r²SCAN run on CeGa2 in P6/mmm, (10-10) surface, ending in Ga over Ce finished: isotropic surface stress f (tensile positive) = 1.6 N/m
r²SCAN run on ScRh₃Ga₂ in P3̄m1, trigonal, (0001) surface plane, top layer half a layer of Rh, then Ga finished: isotropic surface stress f (tensile positive) = 1.0 N/m
r²SCAN run on Cu₇Ag in Cmmm, orthorhombic, (010) surface plane, top layer half a layer of CuAg, then 2 Cu finished: isotropic surface stress f (tensile positive) = 2.0 N/m
r²SCAN run on LiRuF₆ in R3̄, rhombohedral, (011̄2) surface plane, top layer F, then 2 F finished: isotropic surface stress f (tensile positive) = 0.2 N/m